formula & space group & system & experiment & functional & result \\
\hline
Zr$_{4}$Al$_{3}$ & P6/mmm, No. 191 & (11$\bar{2}$1) slab & - & r2SCAN & surface energy 1.93 J/m² \\
Zn$_{4}$InGaO$_{7}$ & P6$_{3}$/mmc, No. 194 & - & Zn4InGaO7 (amorphous): optical gap = 2.85 eV (298 K, nominal target composition, film Zn content differs, Tauc plot) & HSE06 & theoretical band gap 2.79 eV \\
La$_{16}$TcO$_{16}$Se$_{3}$S$_{8}$ & Cm, No. 8 & - & - & r2SCAN & largest atomic moment 1.89 μB; magnetisation 0.00 T; lead of parallel spins over the best other order -2 meV per magnetic atom \\
Ge$_{4}$Se$_{3}$S & P$\bar{1}$, No. 2 & neutral vacant germanium site & - & r2SCAN+rVV10 & change of the net moment by a vacancy 0.00 μB \\